According to r2SCAN+rVV10, methanol adsorbed on clean InAs(110) (adsorbed as the whole molecule, 0.64 per square nanometre) (remark: this method missed its lab check) has an Ead (negative values indicate attraction to the surface) of -0.93 eV.

At the r2SCAN+rVV10//rev-vdW-DF2 level, AlI3 adsorbed on Al/Ni-terminated NiAl(110) precovered with 2.4 dmap per nm² (1.64 nm² cell, dmap: 1-dimethylamino-2-propoxide) (remark: the same calculation in rev-vdW-DF2 missed its lab check on clean surfaces; it may split as it lands; the layer has a lower arrangement that the search missed) shows an adsorption energy, with more negative values meaning stronger binding of -1.82 eV.

According to rev-vdW-DF2, Al(C2H5)2Cl adsorbed on the Al/Cu-terminated (001) surface of η2-CuAl, indexed with b < c < a (remark: this method missed its lab check) has an adsorption energy, with more negative values meaning stronger binding of -1.79 eV and a formation energy referenced to solid Al and gas-phase CH4, HCl and H2 of -0.07 eV.

According to rev-vdW-DF2, Ni(iPr-dad)2 adsorbed on Ni/Si-terminated NiSi(010) (axes b < a < c) (iPr-dad: 1,4-diisopropyl-1,4-diazabutadiene) (remark: this method missed its lab check) has an adsorption energy, with more negative values meaning stronger binding of -3.34 eV and a formation energy referenced to solid Ni and gas-phase CH4, NH3 and H2 of 12.41 eV.